Formula  Symmetry  Functional  Remark  Result
PaH2Te  No. 59  r²SCAN  -  modulus of the Pa atomic spin moment with SO coupling 0.66 Bohr magnetons; total ms (with SOC) 0.97 μB per formula unit
YCoIrB2  No. 119  r²SCAN  -  bulk modulus B 143 GPa
Pd8Ga2Sn  No. 12  r²SCAN  -  imaginary dielectric function ε2 (interband only) at 0.5 eV 69; imaginary dielectric function ε2 (interband only) at 0.75 eV 46; imaginary dielectric function ε2 (interband only) at 1 eV 28; imaginary dielectric function ε2 (interband only) at 1.25 eV 26; imaginary dielectric function ε2 (interband only) at 1.5 eV 19; imaginary dielectric function ε2 (interband only) at 2 eV 16
SrRhP  No. 198  r²SCAN  metallic, and in good metals electrons carry most of the heat  Pugh's ductility index (B/G) 3.32; longitudinal wave speed cL 4.80 km s⁻¹; speed of sound (transverse waves) 2.23 km s⁻¹; average speed of sound 2.51 km s⁻¹; Debye temp. 270 K; κ_min 0.67 W/(m K)
brannerite-type MnV2O6  C2/m  r²SCAN+U  -  effective density of states for holes at room temperature 4.3e+19 cm⁻³; ΔE to next VB (same spin) 0.87 eV; separation of the valence-band edges of the two spin channels 1.71 eV
Li2BaHfS4  No. 121  r²SCAN  -  average Li Bader charge 0.90 e; average Ba Bader charge 1.52 e; average Hf Bader charge 2.16 e; average S Bader charge -1.37 e
Rb3AuSe2  No. 167  r²SCAN+rVV10  -  distance between the nearest gold and selenium atoms 2.43 Å; distance between the nearest rubidium and selenium atoms 3.43 Å
ordered Hf0.5Ti0.5Cu  No. 59  r²SCAN  -  ρ × λ (worst axis) 19.4 ×10⁻¹⁶ Ω m²; transport spin polarisation -12 %
BaSrCa2Cl8  P2/m  r²SCAN+rVV10  -  calculated minimum vertical gap between the valence and conduction bands 5.85 eV
CoPd3O6  Cmmm  r²SCAN+U  -  electron occupation of the 3d subshell per cobalt atom 7.2; occupied Co 3d band center relative to the valence band maximum -3.26 eV; electron occupation of the 4d subshell per palladium atom 8.1; occupied Pd 4d band center relative to the valence band maximum -3.80 eV; electron occupation of the 2p subshell per oxygen atom 4.9; occupied O 2p band center relative to the valence band maximum -4.27 eV
CaGeF6  No. 148  r²SCAN  -  electron effective mass in the ab plane 0.70 m₀; c-axis electron effective mass 0.68 m₀
Ba2InBi2  P4/mbm  r²SCAN+rVV10  -  D(EF) with spin-orbit interaction 0.33 per eV per atom